First-principles data

formula  symmetry  system  functional  calculated band gap E_g [eV]
Sn7STe6  R-3m  on the lattice of Pb7STe6  revPBE0+SOC  0.71
Nb2ZrC  Cmmm  -  HSEsol  0.00